{"compound": "CaV2S4", "space_group": "Pnma", "method": "r2SCAN", "ρ [g cm⁻³]": 3.505, "average distance from each atom to its closest neighbor [Å]": 2.480, "cell parameter a [Å]": 11.15, "lattice parameter b [Å]": 3.558, "c [Å]": 12.91, "average distance from the S site to its 3 nearest neighbors [Å]": 2.447}
{"compound": "Zr3PO", "space_group": "R3c", "system": "R3 site ordering, fraction of unlike pairs = 100%", "method": "r2SCAN", "ρ [g cm⁻³]": 6.082, "average distance from each atom to its closest neighbor [Å]": 2.292}